First-principles data

AK13 run on Zn3Ga3Si2TaO14 in P321 finished: conduction-band effective mass = 0.42 m_0
HSE06 run on LiNbO3-type MgTiO3 in R3c, -1% biaxial strain in the (0001) plane finished: conduction-band effective mass = 1.67 m_0
r2SCAN run on LiBi in P63/mmc finished: formation enthalpy = -0.2 eV atom⁻¹
HSE06 run on Ba2FePtO6 in Fm-3m, +1.6% biaxial strain in the (110) plane, other dimensions held finished: magnetic moment = 0.6 μ_B/atom
PBEsol+DMFT run on TaCo2Al in Fm-3m, +1% biaxial strain in the (001) plane finished: calculated bandgap energy = 0.0 eV
SevenNet-l3i5 (machine-learned potential) run on Ru2VO6 in P-42_1m finished: volume = 11 Å3/atom
r2SCAN run on YSi2 in P6/mmm, strained +3.38% in shear between [1-100] and [11-20] (remark: doubtful: the k-mesh, or the interpolation on it, may be too coarse) finished: strain energy per atom = -2.316 meV/atom, σ_shear = -0.660 GPa
PBEsol run on Mg4Au3Ga in R-3m finished: volume = 18 Å3/atom
HSE06 run on La2AgAuSn4 in Amm2, on the lattice of La2AgAuGa4 finished: density of states within about 0.2 eV of the Fermi energy = 0.346 states/eV per atom
r2SCAN run on TaMo5W3 in Imm2 finished: calculated bandgap energy = 0.0 eV
LDA run on Ti2NbSb in Ama2 finished: density of states within about 0.2 eV of the Fermi energy = 1.469 states/eV per atom
HSE06+D3 run on CAsF5N2OTe2 in P2_1/c finished: volume = 17 Å3/atom
r2SCAN run on PdPt2Si4 in R-3m, -1.6% (0001) biaxial strain finished: density of states within about 0.2 eV of the Fermi energy = 0.311 states/eV per atom, strain energy per atom = 8.330 meV/atom, avg. in-plane stress (+ = tension) = -5.281 GPa
SG4 run on AgAuGa2Se4 in I-4, +0.75% uniaxial strain along [100] finished: strain energy per atom = 0.133 meV/atom, uniaxial normal stress (compression negative) = 0.255 GPa
r2SCAN run on SbB3P3As in Cm finished: volume = 17 Å3/atom
r²SCANh run on TlAlO2 in Ima2 finished: calculated bandgap energy = 3.7 eV
HSE06 run on Ge2Si7C in Imm2, strained +4.5% in shear between [010] and [100] finished: calculated direct band gap = 0.392 eV
PET-OMAD-S (machine-learned potential) run on ordered ScAs0.5Sb0.5 in R-3m finished: volume = 22 Å3/atom
r2SCAN run on fct FePt, strained +3% in shear between [110] and [001] finished: average distance from each atom to its closest neighbor = 2.645 Å, shortest Fe–X distance (X in the first shell) = 2.645 Å, largest Fe–ligand distance in the first coordination shell = 2.729 Å
optB88-vdW run on In3NP2 in P3m1, +1.6% (0001) biaxial strain, out-of-plane dimension fixed finished: calculated bandgap energy = 0.0 eV
PBEsol run on Mn2Co3Sn in Cmmm finished: density = 9.097 g/cm³, average distance from each atom to its closest neighbor = 2.456 Å, cell parameter a = 4.060 Å, lattice constant b = 12.14 Å, length of lattice vector c = 3.001 Å, average of the 14 shortest interatomic distances from the Sn site = 2.717 Å
PET-OMat-S (machine-learned potential) run on ordered Hf0.5Zr0.5V3Ge2 in Amm2 finished: volume = 16 Å3/atom
PBEsol+DMFT run on MgMnSe2 in P4/mmm, at 10 GPa (remark: not the ground state) finished: largest paramagnetic-state d-shell local moment at long times = 4.276 μ_B, largest instantaneous d-shell magnetic moment = 4.338 μ_B
r2SCAN run on Nb2AuC in P63/mmc, +3% biaxial strain in the (11-20) plane finished: density of states within about 0.2 eV of the Fermi energy = 0.515 states/eV per atom, strain energy per atom = 26.42 meV/atom, avg. in-plane stress (+ = tension) = 9.257 GPa